Calculated properties

r2SCAN ΔSCF on r2SCAN+rVV10 geometries run on am-HfO2 with a surface F concentration of 6.7 at./nm², surface Hf atom (bonded to 3 O and 3 F, and to O of the adsorbate; 2.7 Å below the adsorbate-free surface's top heavy atom) beside intact adsorbed iPrOH, at a coverage of 0.84/nm² (remark: its lab check passed, but had no case like this; one small patch, and a learned potential made the glass; the surface is metastable, as it has a lower form; its calibration, in a metal, may not carry over; a bond of the surface opens; less sure for a transition metal in a compound) finished: core-level Hf 4f7/2 binding energy (from the vacuum level of the adsorbate-free surface, calibrated to one measured line) = 22.53 eV